DFT results

tetragonal V2ZrScP2 (space group I4mm) was studied in PET-OMAD-S (machine-learned potential) (remark: without LO-TO splitting), where its maximum zone-center phonon frequency (no LO-TO splitting) equals 361 cm^-1.
tetragonal Zn3LiPd2Y6 (space group I4mm) (constrained to the Y6Pd2LiAg3 lattice) was studied in DFT-PBEsol (remark: without LO-TO splitting), where its maximum zone-center phonon frequency (no LO-TO splitting) equals 331 cm^-1.
Within MACE-MPA-0 (machine-learned potential), tetragonal AuPd2Zr (space group I4/mmm) (remark: without LO-TO splitting) is found to have a maximum zone-center phonon frequency (no LO-TO splitting) of 163 cm^-1.
Zr2AgCd (space group P4/mmm) (on the lattice of Zr2AgZn) was studied in DFT-HSE06 (remark: without LO-TO splitting), where its maximum zone-center phonon frequency (no LO-TO splitting) equals 180 cm^-1.